Computed values

compound & case & method & remark & result \\
\hline
W (110), bare & reaction Mo(cht)(CO)3 → C10H7MoO3* + H* (by C-H scission; Mo(cht)(CO)3 = tricarbonyl(cycloheptatriene)molybdenum) at a full inhibitor layer of aniline (bound by aniline → C6H6N* + ½ H2; 2.7 per nm²), 1.48 nm² supercell & r2SCAN+rVV10 & not checked against measurements; from a constrained structure, not a true saddle & transition-state energy (relative to the separated reactants) 0.57 eV; activation barrier (from the adsorbed state) 1.34 eV; shift of the transition-state energy by the inhibitor (inhibited less uninhibited surface, each at its best site) 6.68 eV \\
bare Ru(0001) & reaction Ru(EtCp)2 → C14H17Ru* + H* (by C-H scission; Ru(EtCp)2 = bis(ethylcyclopentadienyl)ruthenium) at a full inhibitor layer of (3-aminopropyl)triethoxysilane (bound by APTES → SiC9H22NO3* + ½ H2; 1.3 per nm²), less one molecule per cell,, 1.57 nm² cell, gas at 10 Pa & transition-state theory on rev-vdW-DF2//r2SCAN+rVV10 & not checked against measurements; a higher saddle may lie on the way; assumes that the H is carried off; with estimated vibrations & log10 of the net rate per site in s⁻¹, ignoring competing reactions (150 °C) 4.2; log10 of the net rate per site in s⁻¹, ignoring competing reactions (250 °C) 4.1; log10 of the net rate per site in s⁻¹, ignoring competing reactions (350 °C) 4.1 \\
amorphous Al2O3 with 7.2 OH per nm² & reaction O-H* + MoO2Cl2 → O-MoO2Cl* + HCl at a full inhibitor layer of (dimethylamino)dimethyl(octyl)silane (bound by SiMe2(nOct)(NMe2) + H* → SiC10H23* + C2H7N; 2.7 per nm²), 1.11 nm² cell & HSE06-D3(BJ)//r2SCAN+rVV10 & not checked against measurements; an unconfirmed saddle; one patch of a glass that a learned potential made; the slab has a lower form & transition-state energy (relative to the separated reactants) 0.64 eV; activation barrier (from the adsorbed state) 1.41 eV \\
non-crystalline Si3N4 with 4.3 surface NH2 and 4.3 surface NH per square nanometer & tetrakis(dimethylamido)hafnium adsorbed on a full inhibitor layer of phenol (bound by phenol → C6H5O* + H*; 1.7 per nm²), 1.16 nm² supercell & rev-vdW-DF2//r2SCAN+rVV10 & not checked against measurements; one patch of a glass that a learned potential made; the slab has a lower form & molecular adsorption energy (negative if bound) -0.99 eV \\
bare TiN(100) & WOCl4 adsorbed on a full inhibitor layer of aniline (bound by aniline → C6H6N* + ½ H2; 4.5 per nm²), 1.78 nm² cell, gas at 10 Pa & transition-state theory on rev-vdW-DF2//r2SCAN+rVV10 & not checked against measurements; the adsorbed precursor is ionized, so this holds only at about one per cell; with estimated vibrations & log10 of the equilibrium fractional coverage by the intact molecule, ignoring reactions (400 °C) -7.9 \\
clean amorphous HfO2 & reaction [C6H5N]H* + Ru(EtCp)2 → [C6H5N]Ru(EtCp)* + EtCpH (Ru(EtCp)2 = bis(ethylcyclopentadienyl)ruthenium) at a full inhibitor layer of aniline (bound by aniline → C6H6N* + H*; 1.7 per nm²), 1.19 nm² supercell & optB88-vdW//r2SCAN+rVV10 & not checked against measurements; crowded by its periodic images; one patch of a glass that a learned potential made & activation barrier (from the adsorbed state) 3.22 eV \\
bare Cu(111) & reaction HfCp(NMe2)3 → C11H22HfN3* + H* (by C-H scission; HfCp(NMe2)3 = (cyclopentadienyl)tris(dimethylamido)hafnium) at a full inhibitor layer of butyltrihydroxysilane (bound by Si(nBu)(OH)3 → SiC4H11O3* + ½ H2; 5.4 per nm²), 1.48 nm² cell, gas at 10 Pa & transition-state theory on optB88-vdW//r2SCAN+rVV10 & not checked against measurements; a surface atom is drawn up, over an unknown barrier; from a constrained structure, not a true saddle; the reference layer relaxed to a lower form; with estimated vibrations & Arrhenius activation energy of the reaction from the adsorbed state (250 °C) 3.43 eV; log10 of the rate constant of the reaction from the adsorbed state in s⁻¹ (250 °C) -20.3; log10 of the reaction probability per collision (250 °C) -33.2 \\
Co(0001), with a full layer of H in fcc hollows & reaction Ru(EtCp)2 → C14H17Ru* + H* (by C-H scission; Ru(EtCp)2 = bis(ethylcyclopentadienyl)ruthenium), 0.84 nm² cell & rev-vdW-DF2//r2SCAN+rVV10 & r2SCAN+rVV10 missed its lab check on barriers; crowded by its periodic images & activation barrier (from the adsorbed state) 2.04 eV; transition-state energy (relative to the separated reactants) 1.14 eV \\
Mo(110)-(2×1)-O (0.5 ML, threefold hollow sites) & reaction MoO2Cl2 → MoO2Cl* + Cl* at a full inhibitor layer of butanethiol (bound by BuSH → C4H9S* + ½ H2; 5.0 per nm²), less one molecule per cell,, 1.82 nm² slab cell, gas phase at 10 Pa & transition-state theory on r2SCAN+rVV10 & not checked against measurements; from a constrained structure, not a true saddle; the product can fall back, so it assumes a further step that takes 1 s; the reference layer relaxed to a lower form; the top may be a constrained point on the way into the layer; with estimated vibrations & log10 of the net rate per site in s⁻¹, ignoring competing reactions (250 °C) -11.8; log10 of the net rate per site in s⁻¹, ignoring competing reactions (400 °C) -12.5; log10 of the net rate per site in s⁻¹, ignoring competing reactions (550 °C) -12.9 \\
amorphous SiO2 surface with an OH density of 4.1 nm⁻² & bis(N,N'-diisopropylacetamidinato)cobalt adsorbed on a full inhibitor layer of (dimethylamino)trimethylsilane (bound by SiMe3(NMe2) + H* → SiC3H9* + C2H7N; 2.8 per nm²), less one molecule per cell,, 1.45 nm² slab cell, gas phase at 10 Pa & transition-state theory on rev-vdW-DF2//r2SCAN+rVV10 & not checked against measurements; one patch of a glass that a learned potential made; the slab has a lower form; with estimated vibrations & log10 of the equilibrium fractional coverage by the intact molecule, ignoring reactions (250 °C) -9.7 \\
amorphous WO3 with 4.1 OH per nm² (a model of tungsten's native oxide), carrying the product of O-H* + MoOCl4 → O-MoOCl3* + HCl & reaction MoOCl3* + H2 → MoHOCl2* + HCl, 1.46 nm² cell, gas at 10 Pa & transition-state theory on ωB97M-V//r2SCAN+rVV10 & not checked against measurements; one patch of a glass that a learned potential made; the precursor's own reaction is doubtful; the reference surface relaxed to a lower form & Arrhenius activation energy of the reaction from the adsorbed state (250 °C) 1.25 eV; log10 of the rate constant of the reaction from the adsorbed state in s⁻¹ (250 °C) -1.8; log10 of the reverse rate constant in s⁻¹ (250 °C) 4.2; Arrhenius activation energy of desorption of the gaseous product (250 °C) 0.22 eV; log10 of the rate constant of desorption of the gaseous product in s⁻¹ (250 °C) 12.3; log10 of the reaction probability per collision (250 °C) -14.4 \\
Rh (111), bare & reaction [C4H9S]* + Ru(EtCp)2 → EtCp* + [C4H9S]Ru(EtCp) (Ru(EtCp)2 = bis(ethylcyclopentadienyl)ruthenium) at a full inhibitor layer of butanethiol (bound by BuSH → C4H9S* + ½ H2; 7.0 per nm²), 0.99 nm² slab cell, gas phase at 10 Pa & transition-state theory on r2SCAN+rVV10 & not checked against measurements; a structure isn't fully relaxed; a surface atom is drawn up, over an unknown barrier; an inhibitor lifts off the surface, over an unknown barrier; from a constrained structure, not a true saddle; r2SCAN+rVV10's magnetism here may be an artefact; the final products' energy is unknown; with estimated vibrations & log10 of the net rate per site in s⁻¹, ignoring competing reactions (150 °C) -57.7; log10 of the net rate per site in s⁻¹, ignoring competing reactions (250 °C) -47.0; log10 of the net rate per site in s⁻¹, ignoring competing reactions (350 °C) -39.6 \\
wurtzite CoO(0001) with 5.7 bridging OH per nm² (a model of cobalt's native oxide) & bis(ethylcyclopentadienyl)ruthenium adsorbed on a full inhibitor layer of butylphosphonic acid (bound by BuPO3H2 → PC4H10O3* + H*; 2.8 per nm²), 1.40 nm² cell & r2SCAN+rVV10 & - & shortest distance from the molecule's H to the surface's O 2.43 Å; height of the precursor's Ru above the undisturbed layer's top heavy atom -0.6 Å; net Bader charge of the adsorbed molecule 0.02 e \\
non-crystalline Ta2O5 (OH coverage 4.7 nm⁻²) carrying the Ru(chd)(CO)2* fragment of Ru(chd)(CO)3 → Ru(chd)(CO)2* + CO & H2 adsorbed, 1.27 nm² slab cell, gas phase at 10 Pa & transition-state theory on HSE06-D3(BJ)//r2SCAN+rVV10 & not checked against measurements; one patch of a glass that a learned potential made; the precursor's own reaction is doubtful; the slab has a lower form & log10 of the equilibrium fractional coverage by the intact molecule, ignoring reactions (250 °C) -7.2 \\
disordered RuO2 on Ru(0001) with an OH density of 3.8 nm⁻² (ruthenium native-oxide model) & reaction Ru(chd)(CO)3 → Ru(chd)(CO)2* + CO* (Ru(chd)(CO)3 = tricarbonyl(1,3-cyclohexadiene)ruthenium), 1.57 nm² supercell & RPBE//r2SCAN+rVV10 & r2SCAN+rVV10 missed its lab check on barriers; its electronic state is in doubt; one patch of a glass that a learned potential made & transition-state energy (relative to the separated reactants) 2.07 eV \\
bare TiC(100) slab & RuO4 adsorbed, 1.21 nm² supercell & r2SCAN+rVV10 & not checked against measurements; a structure isn't fully relaxed & molecular adsorption energy (negative if bound) -4.41 eV \\
Si0.5Ge0.5(100):OH,H with OH on Si and H on Ge in each dimer, alternating sides along the row & reaction MoO2Cl2 → MoOCl2(H)* + O* (in which the surface's Si-Ge bond parts, with what it took from the surface in brackets) at a full inhibitor layer of (dimethylamino)trimethylsilane (bound by SiMe3(NMe2) + H* → SiC3H9* + C2H7N; 3.3 per nm²), less one molecule per cell,, 1.22 nm² slab cell, gas phase at 10 Pa & transition-state theory on optB88-vdW//r2SCAN+rVV10 & not checked against measurements; a structure isn't fully relaxed; from a constrained structure, not a true saddle; one random arrangement of the alloy; with estimated vibrations & log10 of the rate constant of the reaction from the adsorbed state in s⁻¹ (400 °C) 2.2 \\
Ir (111), bare & reaction Ru(tmm)(CO)3 → C7H5O3Ru* + H* (by C-H scission; Ru(tmm)(CO)3 = tricarbonyl(trimethylenemethane)ruthenium) at a full inhibitor layer of (dimethylamino)trimethylsilane (bound by SiMe3(NMe2) → SiC5H14N* + ½ H2; 1.9 per nm²), 1.59 nm² supercell & optB88-vdW//r2SCAN+rVV10 & not checked against measurements; the inhibitors move aside, over an unknown barrier & reaction energy (from the separated reactants to the adsorbed products) -0.54 eV \\
bare C54-phase TiSi2(001) & reaction Mo(PhEt)2 → C16H19Mo* + H* (by C-H scission; Mo(PhEt)2 = bis(ethylbenzene)molybdenum), 1.57 nm² supercell & RPBE//r2SCAN+rVV10 & r2SCAN+rVV10 missed its lab check on barriers; a higher saddle may lie on the way; a structure isn't fully relaxed; crowded by its periodic images; the slab has a lower form & transition-state energy (relative to the separated reactants) -0.32 eV \\
amorphous MoO3, OH coverage 4.1 nm⁻² (native MoOx model) & tricarbonyl(trimethylenemethane)ruthenium adsorbed on a full inhibitor layer of butanethiol (bound by BuSH + OH* → C4H9S* + H2O; 4.1 per nm²), less one molecule per cell,, 1.46 nm² supercell & HSE06-D3(BJ)//r2SCAN+rVV10 & not checked against measurements; one patch of a glass that a learned potential made & molecular adsorption energy (negative if bound) -0.71 eV \\
hydroxylated rutile SnO2(110), with 4.7 terminal OH and 4.7 bridging OH per nm² & HfCl4 adsorbed on a full inhibitor layer of (dimethylamino)trimethylsilane (bound by SiMe3(NMe2) + H* → SiC3H9* + C2H7N; 2.3 per nm²), 1.29 nm² cell & rev-vdW-DF2//r2SCAN+rVV10 & not checked against measurements; sensitive to the slab's thickness & molecular adsorption energy (negative if bound) -0.25 eV \\
ZnO(0001) (wurtzite, hydroxylated, bridging OH 5.6/nm²) & reaction O-H* + Hf(NMe2)4 → O-Hf(NMe2)3* + HNMe2 (Hf(NMe2)4 = tetrakis(dimethylamido)hafnium) at a full inhibitor layer of aniline (bound by aniline + OH* → C6H6N* + H2O; 4.9 per nm²), less one molecule per cell,, 1.44 nm² slab cell, gas phase at 10 Pa & transition-state theory on HSE06-D3(BJ)//r2SCAN+rVV10 & not checked against measurements; from a constrained structure, not a true saddle; its electronic state is in doubt; the final products' energy is unknown; the polar slab has an unscreened field; with estimated vibrations & log10 of the net rate per site in s⁻¹, ignoring competing reactions (150 °C) -47.3; log10 of the net rate per site in s⁻¹, ignoring competing reactions (250 °C) -39.7; log10 of the net rate per site in s⁻¹, ignoring competing reactions (350 °C) -34.5 \\